DFT results

At the DFT-r2SCAN level, La3Ni3Si7 in Amm2 shows a particle elongation (Gibbs–Wulff construction) of 1.12, a Wulff shape flatness of 1.007, a Wulff area fraction of the main facet family of 40 %, a weighted surface energy of the Wulff shape of 1.30 J/m2, a formation energy of a 5 nm nanoparticle of -0.592 eV/atom and a degree of sphericity of the equilibrium crystal habit of 0.95.
At the DFT-r2SCAN level, CNTa$_4$ in C2/m, #12 shows a particle elongation (Gibbs–Wulff construction) of 1.12, a Wulff shape flatness of 1.008, a weighted surface energy of the Wulff shape of 2.43 J/m2, a formation energy of a 5 nm nanoparticle of -0.537 eV/atom and a degree of sphericity of the equilibrium crystal habit of 0.86.
According to DFT-r2SCAN, Hf2ZnN in Cmcm has a particle elongation (Gibbs–Wulff construction) of 1.02, a Wulff shape flatness of 1.13, a Wulff area fraction of the main facet family of 29 %, a weighted surface energy of the Wulff shape of 1.859 J/m2, a formation energy of a 5 nm nanoparticle of -0.869 eV/atom and a degree of sphericity of the equilibrium crystal habit of 0.93.
At the DFT-r2SCAN level, Ni$_7$PtSi$_8$ in P$\bar{1}$, #2 shows a particle elongation (Gibbs–Wulff construction) of 1.1, a Wulff shape flatness of 1.07, a weighted surface energy of the Wulff shape of 1.76 J/m2, a formation energy of a 5 nm nanoparticle of -0.326 eV/atom and a degree of sphericity of the equilibrium crystal habit of 0.94.
According to DFT-r2SCAN, Fe7Ni3 in C2/m has a particle elongation (Gibbs–Wulff construction) of 1.036, a Wulff shape flatness of 1.01, a weighted surface energy of the Wulff shape of 2.38 J/m2, a formation energy of a 5 nm nanoparticle of 0.180 eV/atom and a degree of sphericity of the equilibrium crystal habit of 0.95.
According to r2SCAN+U, As$_2$NiO$_4$ in P4$_2$/mbc, #135 has a particle elongation (Gibbs–Wulff construction) of 1.85, a Wulff shape flatness of 1, a Wulff area fraction of the main facet family of 52 %, a weighted surface energy of the Wulff shape of 0.44 J/m2, a formation energy of a 5 nm nanoparticle of -1.306 eV/atom and a degree of sphericity of the equilibrium crystal habit of 0.86.
According to DFT-r2SCAN, B$_3$Nb in C2/c, #15 has a particle elongation (Gibbs–Wulff construction) of 1.03, a Wulff shape flatness of 1.683, a Wulff area fraction of the main facet family of 37 %, a weighted surface energy of the Wulff shape of 2.07 J/m2, a formation energy of a 5 nm nanoparticle of -0.364 eV/atom and a degree of sphericity of the equilibrium crystal habit of 0.88.
According to r2SCAN+rVV10, AgAu$_3$In$_4$Te$_8$ in P1, #1 has a particle elongation (Gibbs–Wulff construction) of 1.28, a Wulff shape flatness of 1.03, a weighted surface energy of the Wulff shape of 0.35 J/m2, a formation energy of a 5 nm nanoparticle of -0.167 eV/atom and a degree of sphericity of the equilibrium crystal habit of 0.91.
According to DFT-r2SCAN, Ir$_5$La$_7$ in C2/m, #12 has a particle elongation (Gibbs–Wulff construction) of 1.06, a Wulff shape flatness of 1.132, a Wulff area fraction of the main facet family of 28 %, a weighted surface energy of the Wulff shape of 0.85 J/m2, a formation energy of a 5 nm nanoparticle of -0.552 eV/atom and a degree of sphericity of the equilibrium crystal habit of 0.92.
According to r2SCAN+rVV10, Sc2ZrO in Cmmm has a particle elongation (Gibbs–Wulff construction) of 1.02, a Wulff shape flatness of 1.067, a Wulff area fraction of the main facet family of 30 %, a weighted surface energy of the Wulff shape of 1.65 J/m2, a formation energy of a 5 nm nanoparticle of -1.381 eV/atom and a degree of sphericity of the equilibrium crystal habit of 0.95.
At the DFT-r2SCAN level, Ta3GaSi in Cmmm shows a particle elongation (Gibbs–Wulff construction) of 1.01, a Wulff shape flatness of 1.01, a weighted surface energy of the Wulff shape of 2.46 J/m2, a formation energy of a 5 nm nanoparticle of -0.212 eV/atom and a degree of sphericity of the equilibrium crystal habit of 0.95.
According to r2SCAN+rVV10, DyKSe$_2$ in R$\bar{3}$m, #166 has a particle elongation (Gibbs–Wulff construction) of 1, a Wulff shape flatness of 1.02, a Wulff area fraction of the main facet family of 83 %, a weighted surface energy of the Wulff shape of 0.52 J/m2, a formation energy of a 5 nm nanoparticle of -1.929 eV/atom and a degree of sphericity of the equilibrium crystal habit of 0.84.
According to DFT-r2SCAN, dihafnium nitride (Hf$_2$N) in P4$_2$/mnm, #136 has a particle elongation (Gibbs–Wulff construction) of 1.04, a Wulff shape flatness of 1, a Wulff area fraction of the main facet family of 48 %, a weighted surface energy of the Wulff shape of 2.22 J/m2, a formation energy of a 5 nm nanoparticle of -1.078 eV/atom and a degree of sphericity of the equilibrium crystal habit of 0.94.
According to DFT-r2SCAN, CoErGe in Pnma, #62 has a particle elongation (Gibbs–Wulff construction) of 1.26, a Wulff shape flatness of 1.05, a Wulff area fraction of the main facet family of 41 %, a weighted surface energy of the Wulff shape of 1.42 J/m2, a formation energy of a 5 nm nanoparticle of -0.469 eV/atom and a degree of sphericity of the equilibrium crystal habit of 0.92.
At the DFT-r2SCAN level, Hf4CoBi2 in I4/mcm shows a particle elongation (Gibbs–Wulff construction) of 1.79, a Wulff shape flatness of 1, a Wulff area fraction of the main facet family of 64 %, a weighted surface energy of the Wulff shape of 1.03 J/m2, a formation energy of a 5 nm nanoparticle of -0.123 eV/atom and a degree of sphericity of the equilibrium crystal habit of 0.86.
According to DFT-r2SCAN, FePd5 in Cmmm has a particle elongation (Gibbs–Wulff construction) of 1.01, a Wulff shape flatness of 1.06, a weighted surface energy of the Wulff shape of 1.66 J/m2, a formation energy of a 5 nm nanoparticle of 0.058 eV/atom and a degree of sphericity of the equilibrium crystal habit of 0.94.
According to r2SCAN+rVV10, Bi$_3$Ca$_6$O$_2$ in I4/mmm, #139 has a particle elongation (Gibbs–Wulff construction) of 1, a Wulff shape flatness of 1.41, a Wulff area fraction of the main facet family of 39 %, a weighted surface energy of the Wulff shape of 0.656 J/m2, a formation energy of a 5 nm nanoparticle of -1.663 eV/atom and a degree of sphericity of the equilibrium crystal habit of 0.89.
According to r2SCAN+rVV10, HgSnBi2 in Pmmn has a particle elongation (Gibbs–Wulff construction) of 1.07, a Wulff shape flatness of 1.07, a Wulff area fraction of the main facet family of 17 %, a weighted surface energy of the Wulff shape of 0.497 J/m2, a formation energy of a 5 nm nanoparticle of 0.207 eV/atom and a degree of sphericity of the equilibrium crystal habit of 0.96.
At the r2SCAN+rVV10 level, HfSn$_2$ in P6$_2$22, #180 shows a particle elongation (Gibbs–Wulff construction) of 1.12, a Wulff shape flatness of 1, a Wulff area fraction of the main facet family of 44 %, a weighted surface energy of the Wulff shape of 1.379 J/m2, a formation energy of a 5 nm nanoparticle of -0.090 eV/atom and a degree of sphericity of the equilibrium crystal habit of 0.97.
At the DFT-r2SCAN level, Be$_3$Co in I4/mmm, #139 shows a particle elongation (Gibbs–Wulff construction) of 1.05, a Wulff shape flatness of 1, a Wulff area fraction of the main facet family of 38 %, a weighted surface energy of the Wulff shape of 2.64 J/m2, a formation energy of a 5 nm nanoparticle of -0.052 eV/atom and a degree of sphericity of the equilibrium crystal habit of 0.96.
At the DFT-r2SCAN level, As$_2$Co$_2$La in I4/mmm, #139 shows a particle elongation (Gibbs–Wulff construction) of 1, a Wulff shape flatness of 1.575, a weighted surface energy of the Wulff shape of 0.86 J/m2, a formation energy of a 5 nm nanoparticle of -0.628 eV/atom and a degree of sphericity of the equilibrium crystal habit of 0.85.
At the DFT-r2SCAN level, dicobalt germanide (Co$_2$Ge) in Pnma, #62 shows a particle elongation (Gibbs–Wulff construction) of 1.03, a Wulff shape flatness of 1.01, a Wulff area fraction of the main facet family of 33 %, a weighted surface energy of the Wulff shape of 1.467 J/m2, a formation energy of a 5 nm nanoparticle of 0.146 eV/atom and a degree of sphericity of the equilibrium crystal habit of 0.93.
At the r2SCAN+rVV10 level, Cs$_2$MnS$_2$ in Ibam, #72 shows a particle elongation (Gibbs–Wulff construction) of 1.78, a Wulff shape flatness of 1.132, a Wulff area fraction of the main facet family of 39 %, a weighted surface energy of the Wulff shape of 0.32 J/m2, a formation energy of a 5 nm nanoparticle of -1.279 eV/atom and a degree of sphericity of the equilibrium crystal habit of 0.87.
According to r2SCAN+rVV10, barium digermanide (BaGe$_2$) in Pnma, #62 has a particle elongation (Gibbs–Wulff construction) of 1.018, a Wulff shape flatness of 1, a Wulff area fraction of the main facet family of 24 %, a weighted surface energy of the Wulff shape of 0.63 J/m2, a formation energy of a 5 nm nanoparticle of -0.497 eV/atom and a degree of sphericity of the equilibrium crystal habit of 0.96.